{"compound": "hcp yttrium", "method": "revPBE", "calculated energy band gap [eV]": 0.00, "observed": "band gap 0 eV (α, a metal, no gap)"}
{"compound": "aluminum nitride", "system": "free-standing 2D crystal", "method": "r2SCAN+rVV10", "calculated minimum direct band gap [eV]": 4.120}
{"compound": "24R-SiC", "space_group": "R3m", "system": "+1% biaxial strain in the (0001) plane", "method": "mBJ", "harmonic mean of the directional hole effective masses [mₑ]": 0.539, "observed": "unstrained SiC (6H, P63mc): hole mass 1 m_e (single overall value)"}
{"compound": "CoNiSn4", "space_group": "P4/mmm", "method": "PBEsol", "remark": "without LO-TO splitting", "highest Γ-point phonon frequency [cm-1]": 201}